r²SCAN run on Cu2CdSiSe2.5S1.5 (Pmn21), chemically disordered alloy finished: mean nearest-neighbor Cu–Se bond distance = 2.42 angstrom, mean nearest-neighbor Cu–S bond distance = 2.30 angstrom, mean nearest-neighbor Cd–Se bond distance = 2.65 angstrom, mean nearest-neighbor Cd–S bond distance = 2.58 angstrom, mean nearest-neighbor Si–Se bond distance = 2.29 angstrom, mean nearest-neighbor Si–S bond distance = 2.16 angstrom
r²SCAN run on Cu2CdSiSe1.5S2.5 (Pmn21), random alloy finished: mean nearest-neighbor Cu–Se bond distance = 2.43 angstrom, mean nearest-neighbor Cu–S bond distance = 2.30 angstrom, mean nearest-neighbor Cd–Se bond distance = 2.64 angstrom, mean nearest-neighbor Cd–S bond distance = 2.57 angstrom, mean nearest-neighbor Si–Se bond distance = 2.29 angstrom, mean nearest-neighbor Si–S bond distance = 2.15 angstrom
r²SCAN+rVV10 run on CdSeS (S content 88.6%) (F-43m), chemically disordered alloy finished: mean nearest-neighbor Cd–Se bond distance = 2.63 angstrom, mean nearest-neighbor Cd–S bond distance = 2.54 angstrom
r²SCAN run on Al0.933Co0.067P (F-43m), chemically disordered alloy (remark: Its Co was calculated without spin, though such an ion may have a moment. In our three tests the state with spin was the lower, so these values may be a wrong state's) finished: mean nearest-neighbor Al–P bond distance = 2.37 angstrom, mean nearest-neighbor Co–P bond distance = 2.20 angstrom
r²SCAN run on Bi12Ti0.667Sn0.333O20 (I23), chemically disordered alloy finished: mean nearest-neighbor Ti–O bond distance = 1.83 angstrom, mean nearest-neighbor Sn–O bond distance = 1.96 angstrom
r²SCAN+rVV10 run on MgZnTe (Mg content 75.6%) (F-43m), chemically disordered alloy finished: mean nearest-neighbor Mg–Te bond distance = 2.78 angstrom, mean nearest-neighbor Zn–Te bond distance = 2.66 angstrom
r²SCAN run on AlP0.969N0.031 (F-43m), random alloy finished: mean nearest-neighbor Al–P bond distance = 2.37 angstrom, mean nearest-neighbor Al–N bond distance = 2.00 angstrom
r²SCAN run on Cu2SiSe1.125S1.875 (Cc), chemically disordered alloy finished: mean nearest-neighbor Cu–Se bond distance = 2.41 angstrom, mean nearest-neighbor Cu–S bond distance = 2.29 angstrom, mean nearest-neighbor Si–Se bond distance = 2.30 angstrom, mean nearest-neighbor Si–S bond distance = 2.18 angstrom